{"formula": "orthorhombic Ta2NbRu3GeSi2", "sg": "Amm2", "xc": "DFT-r2SCAN", "remark": "doubtful: the cell and its end members may not have kept one structure", "energy of mixing from Ta3Ru3GeSi2 and Nb3Ru3GeSi2 in the P-62m structure [meV/atom]": -0.872}